[DFT-r2SCAN] CoSi2 (cobalt disilicide) in Fm-3m, V_Co-Re_i associate, in a hole beside the vacant site (remark: not checked against measurements): E_f − E_f(Re_Co) = -0.15 eV, ΔE_f relative to the most stable Re site (Co-rich limit set by E_f = 0 for a native defect) = 1.04 eV, ΔE_f relative to the most stable Re site (Si-rich limit set by E_f = 0 for a native defect) = 0.02 eV, formation energy relative to the most stable Re site, at the midpoint of the chemical potential range = 0.49 eV